Calculated properties

Formula & Space group & System & Functional & Remark & E_surf [J/m²] \\
\hline
Nb4Au & C2/m, #12 & (001) face, slab thickness = 16.2 Å & LDA & doubtful: it includes the strain energy of another functional's geometry & 2.66 \\
Nb4V2Mo3 & P-3m1, #164 & (10-10) face, slab thickness = 7.8 Å & r2SCAN & - & 2.84 \\
TiV2Ru & F-43m, #216 & (110) face, slab thickness = 10.6 Å & vdW-DF-cx & doubtful: it includes the strain energy of another functional's geometry & 2.85 \\
Co2ZnSn4 & R-3m & (10-11) surface, 7.2 Å film & PBEsol & - & 0.99 \\
NiBiTe & Pmn21, #31 & (110) face, slab thickness = 12.7 Å & PBEsol & - & 0.53 \\
InAlSe2 & P-1, #2 & (100) face, slab thickness = 4.9 Å & PET-MAD-S 1.6 (machine-learned potential) & doubtful & 0.15 \\
NbRh4Al5 & P4/mmm, #123 & (110) face, slab thickness = 6.3 Å & PBEsol & - & 2.13 \\
Y2Zn6Ge3 & P-62m, #189 & (10-10) face, slab thickness = 19.4 Å & PET-MAD-S 1.6 (machine-learned potential) & - & 1.14 \\